Computed values

| Formula | Space group | System | Functional | Remark | Result |
|---|---|---|---|---|---|
| cubic K3Bi | Fm-3m, #225 | - | optB88-vdW | without LO-TO splitting | top optical phonon 114 cm⁻¹ |
| HfZrO4 | P-4m2, #115 | - | PBEsol | doubtful: it includes the strain energy of another functional's geometry | energy of formation -3.5 eV per atom |
| Ti2S3O | Amm2, #38 | uniaxially strained by +1.6% along [010] | PBEsol | - | longest distance from O to its first shell of neighbours 2.037 Å; mean transverse strain -0.221 % |
| MnFeF4 | Cmmm, #65 | - | MACE-MPA-0 (machine-learned potential) | without LO-TO splitting | top optical phonon 394 cm⁻¹ |
| zinc-blende GeC | F-43m | - | r2SCAN | - | hole mass (harmonic mean over directions) 0.325 m_e; shear modulus (Hill average) 159.5 GPa; Young's modulus (Hill average) 372.5 GPa; elastic constant C12 111.4 GPa; elastic constant C44 200.6 GPa |
| Ga4Se3S | P3m1, #156 | +2.4% [11-20]/[0001] shear strain | LDA | - | calculated smallest direct gap 0.782 eV |
| SiO2 | P6222, #180 | - | mBJ | doubtful | hole mass (harmonic mean over directions) 3.594 m_e |
| CdZnTeSe | R3m, #160 | +1.2% [1-100]/[0001] shear strain | PBEsol | - | calculated band gap 0.6 eV |
| AlTaO4 | Cmmm | - | r²SCAN0 | - | calculated band gap 4.5 eV |
| CrNbCN | P4/mmm, #123 | in the unit cell of TiNbCN | PBE | - | mean distance to the nearest neighbour 2.183 Å; mean distance from the Cr site to its 6 nearest neighbours 2.189 Å |
| AlNbAs2Br2 | - | sheet, +0.8% biaxial strain in its plane | HSE06@PBE | doubtful | electron affinity 4.5 eV |
| In4AlAs2Sb3 | R3m, #160 | - | r2SCAN | - | energy of formation -0.3 eV per atom |